Simulation summary

## GaCo₂AgF₈ (C2/m, no. 12)
r²SCAN+U results
Weiss temperature θ_W: -21 K